Computed values

crystal & symmetry & case & theory & remark & magnetic moment [μB per atom] \\
\hline
W₅Co & Cmmm, #65 & - & r2SCAN meta-GGA & - & 0.37 \\
Ca₄NiCo₃ & Pmm2, #25 & - & r2SCAN meta-GGA & - & 0.49 \\
Ni₄P₂O₉ & Pnma, #62 & - & DFT (PBEsol) & - & 0.40 \\
MoCo & Pm3̄m, #221 & - & r2SCAN meta-GGA & not the ground state & 1.20 \\
RbIrSbO₆ & P312, #149 & +1.8% [112̄0]/[0001] shear strain & HSE06 hybrid DFT & - & 0.33 \\
Mn₂Pt₃Pd₃ & P1, #1 & fixed Mn₂Pt₃Ni₃ cell & r2SCAN meta-GGA & - & 0.00 \\
Hf₂VS₂Se₄ & P3̄m1, #164 & uniaxially strained by -0.8% along [0001] & DFT-LDA & - & 0.12 \\
Lu₂IrCo & P4/mmm, #123 & - & DFT (PBEsol) & - & 0.09 \\
BaScIrO6 & P312 & - & DFT-LDA & - & 0.19 \\
Mn3NP & Cmcm & - & HSE06 hybrid DFT & - & 2.60 \\
UPt₂Al₃ & P6/mmm, #191 & - & HISS & not the ground state & 0.44 \\
Fe₁₀SnGe & C2/m, #12 & fixed Fe₁₀SnPb cell & r2SCAN meta-GGA & - & 2.24 \\